Calculated properties

Within BEEF-vdW on rescaled rev-vdW-DF2 geometries, substitutional Rh at a lattice site 3.9 Å below the stepped Ru(10-15) surface (remark: the same calculation in rev-vdW-DF2 missed its lab check on pure metals) is found to have a substitution energy E_sub (Rh on the Ru site, elemental solid reference states) of 0.00 eV. one zirconium atom incorporated substitutionally on the silicon sublattice of tetragonal MoSi2 at 4.5 Å below the Mo/Si-terminated (110) surface was studied in rev-vdW-DF2 (remark: this method missed its lab check on pure metals), where its substitution energy E_sub (Zr on the Si site, elemental solid reference states) equals 1.80 eV. Sc in place of one Ru atom 2.1 Å below the Al/Ru-terminated RuAl(110) surface was studied in rev-vdW-DF2 (remark: this method missed its lab check on pure metals), where its substitution energy E_sub (Sc on the Ru site, elemental solid reference states) equals -0.67 eV and its segregation energy E_seg with respect to the same type of site at a depth of 4.2 Å (negative if this site is favoured) equals -0.94 eV. Ti in place of one N atom 4.3 Å below the TiN(100) surface (Ti relaxes off the site) was studied in r2SCAN+rVV10 on rescaled rev-vdW-DF2 geometries (remark: the same calculation in rev-vdW-DF2 missed its lab check on pure metals; run without spin, though it may be magnetic), where its E_sub(Ti_N), references solid Ti and gaseous NH3 − 3/2 H2 equals 9.32 eV. Ta in place of one N atom 0.8 Å below the N-terminated ε-TaN(10-11) surface (Ta relaxes off the site) was studied in BEEF-vdW on rescaled rev-vdW-DF2 geometries (remark: the same calculation in rev-vdW-DF2 missed its lab check on pure metals), where its E_sub(Ta_N), references solid Ta and gaseous NH3 − 3/2 H2 equals 2.94 eV. a single S-for-Si substitution in the top atomic plane of the Si/Ti-terminated C54-TiSi2(131) slab (shortest axis a, longest axis c) was studied in rev-vdW-DF2 (remark: this method missed its lab check on pure metals), where its E_sub (S from H2S(g) − H2(g), Si to Si(s)) equals -1.62 eV and its segregation energy E_seg with respect to the same type of site at a depth of 4.6 Å (negative if this site is favoured) equals -1.20 eV. Within rev-vdW-DF2, Zr in place of one Si atom 0.4 Å below the Si-terminated TaSi2(10-12) surface (remark: this method missed its lab check on pure metals) is found to have a substitution energy E_sub (Zr on the Si site, elemental solid reference states) of 0.58 eV and a segregation energy E_seg with respect to the same type of site at a depth of 4.2 Å (negative if this site is favoured) of -1.14 eV. Within PBEsol on r2SCAN geometries, substitutional vanadium on an copper site in a-Cu50Zr50 (mean of the per-site values) (remark: not checked against measurements; a learned potential made the glass) is found to have a substitutional defect formation energy (bulk V and bulk Cu reservoirs) of 0.95 eV.